Simulation summary

At the DFT-r2SCAN level, Ni<sub>2</sub>Ga<sub>2</sub>Si in No. 156 shows an energy of formation of -0.38 eV per atom. At the r²SCAN ΔSCF with a full core hole level, H3C–Si–NH–Si–CCH dimers at +1.5% strain shows a N 1s shift of -1.02 eV and a Si 2p shift of the right atom of 1.19 eV. At the r²SCAN+rVV10 level, the (100) surface of ThN2H2 in Pnma shows an ionization potential of 3.60 eV. At the r²SCAN+rVV10 level, Al<sub>2</sub>GeTe<sub>4</sub> in No. 166 shows a barrier to sliding of 1.48 meV/Å². At the DFT-PBE level, TlSr<sub>2</sub>TaO<sub>6</sub> in No. 146 shows a net moment of 0.00 μB per atom. At the DFT-r2SCAN level, BaLa<sub>3</sub>Ga<sub>5</sub>Si in No. 38 shows a density of 5.80 g/cm³, an energy above competing phases of 45 meV/atom, a cohesive energy of 3.99 eV/atom and a states at Fermi level of 0.48 per eV per atom. According to r²SCAN+rVV10, a LaHfIr<sub>2</sub>(010) slab in No. 63 has a work function of 2.63 eV. At the VASP (PBEsol) level, InAs doped to 10^18.6 cm⁻³ with zinc, grown at 400 °C in 10^−2.5 bar of hydrogen with the anion chemical potential a fraction 0.5 of the way from the anion-poor to the anion-rich limit, and subsequently annealed at 375 °C (remark: an upper limit) shows a log10 of the compensating charge per cm³ of 12. At the VASP (PBE+U) level, NiO/MgO/Au(100) under 0.5% compressive strain shows a work function of 4.30 eV, an ordering energy of 47.9 meV and a work of separation of 0.371 J/m². At the HSE (32% exact exchange) level, Ge in Al41Ga6B1N48 at −2% strain shows an energy over the unstrained binaries of 83 meV per cation. At the DFT-r2SCAN level, α-K<sub>2</sub>ZnBr<sub>4</sub> shows a net moment of 0.00 μB per atom. According to our DFT code (PBEsol), Si: silicon with 3 N added and 1 Si removed, in charge state +1, structure 56c89b has an energy from the start of -1.31 eV.